Simulation summary

## the gas-phase dissociation IrF6 → IrF5 + F
r2SCAN-D4//ωB97X-D3(BJ) results
remark: not checked against measurements; includes a large, rough spin-orbit shift
bond dissociation energy D_0: 3.67 eV

## amorphous ternary oxide containing indium and gallium in a mole ratio of 1 to 1, O atom (bonded to 2 In and 1 Ga; to 2 In and 2 Ga without the defect; 2.52 Å from the defect) at an O vacancy holding one H (charge -1; as H on metal; the missing O was bonded to 2 In and 1 Ga; nearest metals Ga at 1.7 Å, In at 2.3 Å, In at 2.4 Å, Ga at 3.1 Å and In at 3.2 Å)
r2SCAN results
remark: such values missed their lab check; a learned potential made the glass; metals trap two of the electrons, and in HSE06 such forms are almost never as stable as charge +1
¹⁷O NMR quadrupolar coupling parameter C_Q: 4.77 MHz
EFG tensor asymmetry: 0.48